formula; space group; system; method; zero-phonon line (ZPL) for electron capture at q = 0 [eV]; relaxation energy for electron capture in charge state 0 [eV]; mean phonon energy ħω for electron capture at q = 0 [meV]; lower limit on the Huang–Rhys factor for electron capture by a center of charge 0; classical electron capture barrier for charge state 0 [eV]; PL peak position for radiative electron capture by the 0 charge state [eV]
As2Se3; P-1; Sn on As's site, site 2i at 0.06 0.13 0.16; r2SCAN+rVV10 with HSE06 band edges; 1.36; 0.16; 18; 8.9; 2.28; 1.20